Computed values

r²SCAN run on Sc2Ni3Ge5 in Cmc2_1 finished: number of electrons in occupied 3d states per Sc atom = 2.0, mean energy of the filled scandium 3d states measured from the Fermi level = -2.87 eV, number of electrons in occupied 3d states per Ni atom = 8.9, mean energy of the filled nickel 3d states measured from the Fermi level = -2.86 eV, number of electrons in occupied 4s states per Ge atom = 1.5, mean energy of the filled germanium 4s states measured from the Fermi level = -9.42 eV
r²SCAN run on CoPtSi4 in P4/mmm finished: PDOS(EF) of cobalt 3d orbitals per eV per atom of Co = 0.25, PDOS(EF) of platinum 5d orbitals per eV per atom of Pt = 0.087, PDOS(EF) of silicon 3p orbitals per eV per atom of Si = 0.15
r²SCAN run on Sc3ZrC2Se2 in P3m1 finished: formation energy from the elements = -1.38 eV per atom
r²SCAN run on BaAgF4 in Cmcm finished: reflectivity for light of wavelength 450 nm = 0.0 %, reflectivity for light of wavelength 550 nm = 41 %, reflectivity for light of wavelength 633 nm = 55 %, reflectivity for light of wavelength 650 nm = 62 %
r²SCAN+rVV10 run on Ba2HfSe3S in Immm finished: average Bader volume of Ba = 28.2 Å^3, average Bader volume of Hf = 12.3 Å^3, average Bader volume of Se = 37.3 Å^3, average Bader volume of S = 26.9 Å^3
r²SCAN run on TaNb12Bi3 in Pmmm finished: number of electrons in occupied 5d states per Ta atom = 3.8, mean energy of the filled tantalum 5d states measured from the Fermi level = -1.90 eV, number of electrons in occupied 4d states per Nb atom = 4.3, mean energy of the filled niobium 4d states measured from the Fermi level = -1.89 eV, number of electrons in occupied 6s states per Bi atom = 1.5, mean energy of the filled bismuth 6s states measured from the Fermi level = -12.19 eV
r²SCAN run on ordered MgGa4.5Al0.5 in P4/mmm finished: DOS at EF = 0.34 per eV per atom
r²SCAN run on La2MgZn3Ga4 in P-4m2 finished: number of electrons in occupied 4s states per Ga atom = 1.3, mean energy of the filled gallium 4s states measured from the Fermi level = -6.29 eV, number of electrons in occupied 4p states per Ga atom = 2.7, mean energy of the filled gallium 4p states measured from the Fermi level = -2.35 eV
r²SCAN run on Ga2Se2S in Cc finished: average Ga Bader charge = 1.15 e, average Se Bader charge = -0.72 e, average S Bader charge = -0.86 e
r²SCAN run on BaAgSn3 in I4mm finished: lightness (L*) = 80, color coordinate a* = 1, CIELAB b* = 1, C* (CIELAB color) = 1
r²SCAN shifted to the HSE06 gap run on La2HfN2Se2 in I4/mmm finished: theoretical absorption edge offset above Eg = 0.06 eV, optical absorption edge at 10 μm⁻¹ (direct transitions only) = 3.04 eV, α_dir(589 nm) = 3.2 per μm, η_max of an ideal 0.5 μm thick solar cell (direct transitions only) = 25.6 %
r²SCAN run on KNaPrNbO5 in P4/nmm finished: average K Bader charge = 0.86 e, average Na Bader charge = 0.87 e, average Pr Bader charge = 2.25 e, average Nb Bader charge = 2.70 e, average O Bader charge = -1.34 e
r²SCAN+rVV10 run on Cs2Mg2SbAs in P4mm finished: effective mass of electrons in the (001) plane = 0.29 m₀, effective electron mass in the c direction = 1.1 m₀
r²SCAN run on Ti2Mn4Ga3 in C2/m finished: bulk elastic modulus = 92 GPa
r²SCAN+rVV10 shifted to the HSE06 gap run on KNpS2 in R-3m finished: n⊥c (λ = 589 nm) = 2.20, refractive index n in the crystallographic c direction at λ = 589 nm = 2.21
r²SCAN+U run on CeBi2MnO6 in R3 finished: atomic volume = 15.1 Å³/atom
r²SCAN+rVV10 run on (NH4)2(N2H6)(SO4)2 in P-1 finished: electron m* at 21° relative to [101] = 0.52 m₀, electron m* at 9° relative to [11−1] = 0.54 m₀, electron effective mass at 28° from the normal to the ac plane = 0.72 m₀
r²SCAN+rVV10 shifted to the HSE06 gap run on ZnGa2Te4 in I-42m finished: refractive index extrapolated to infinite wavelength = 3.00, ε∞ = 9.03, refractive index at 589 nm = 3.48, long-wavelength Δn = 0.036, birefringence value (Δn) at λ = 589 nm = 0.040, optical absorption edge at 1 μm⁻¹ (direct transitions only) = 1.48 eV
r²SCAN+rVV10 run on CsHg2AlSe4 in I222 finished: CBM effective mass = 0.27 m₀
r²SCAN+U run on quadruple perovskite GdCu3Mn4O12 finished: wavelength of the dip in R(λ) = 580 nm, dip reflectivity R_dip = 21 %
r²SCAN run on La2Rh3GaGe4 in P-4m2 finished: PDOS(EF) of lanthanum 5d orbitals per eV per atom of La = 0.66, PDOS(EF) of lanthanum 4f orbitals per eV per atom of La = 0.093, PDOS(EF) of rhodium 4d orbitals per eV per atom of Rh = 0.52, PDOS(EF) of gallium 4s orbitals per eV per atom of Ga = 0.066, PDOS(EF) of gallium 4p orbitals per eV per atom of Ga = 0.22, PDOS(EF) of germanium 4s orbitals per eV per atom of Ge = 0.037
r²SCAN+U run on BaMnRuO6 in P312 finished: G = 32.0 GPa, Young's modulus of elasticity = 86.6 GPa, negative ratio of transverse to axial strain = 0.35, density ρ = 5.03 g/cm^3, bulk modulus (K) = 92.1 GPa, A^U = 2.7
r²SCAN+U run on La4MgTi3O12 in P-1 finished: bulk-to-shear modulus ratio = 2.04, longitudinal sound velocity vL = 6.61 km/s, S-wave velocity VS = 3.60 km/s, average sound velocity = 4.02 km/s, Debye temperature = 516 K, κph,min = 1.4 W/(m K)
r²SCAN+rVV10 run on MnSnSe4 in C2/m finished: atomic volume = 23.8 Å³/atom